Q: What does DD-PBE0 on HSE06 geometries give for the complex formed by an O vacancy and an Ag-on-Zn substitution in zinc oxide (charge +2, spin 1/2, about Cs symmetry, nucleus: Zn with 4 O at 1.96 to 1.98 Å, 3.52 Å from the atom with the most spin) (remark: the isotropic part lacks core polarization)?
A: The isotropic hyperfine coupling constant of ⁶⁷Zn is -5.67 MHz and the ⁶⁷Zn anisotropic hyperfine constant b (A∥ = a + 2b) is 1.00 MHz.

Task: estimate the PBEsol on HSE06 geometries result for the complex formed by a Zn-on-In substitution and a Hf-on-In substitution in c-indium oxide (charge +1, spin 1/2, on the In site with 6 O at a mean 2.19 Å and the In site with 6 O at a mean 2.19 Å, about C1 symmetry, nucleus: Zn with 6 O at 2.06 to 2.31 Å, part of the defect, 2.08 Å from the atom with the most spin) (remark: a lower, rearranged state exists; the isotropic part lacks core polarization).
Answer: isotropic hyperfine coupling constant of ⁶⁷Zn -34.2 MHz and ⁶⁷Zn anisotropic hyperfine constant b (A∥ = a + 2b) -7.52 MHz

Q: What does DD-PBE0 on HSE06 geometries give for the complex formed by a Zn-on-Al substitution and a N-on-O substitution in α-alumina (charge -1, spin 1/2, about C1 symmetry, nucleus: Zn with 5 O at 1.94 to 2.19 Å and 1 N at 2.20 Å, part of the defect, 2.2 Å from the atom with the most spin) (remark: the isotropic part lacks core polarization)?
A: The isotropic hyperfine coupling constant of ⁶⁷Zn is 2.59 MHz and the ⁶⁷Zn anisotropic hyperfine constant b (A∥ = a + 2b) is 5.15 MHz.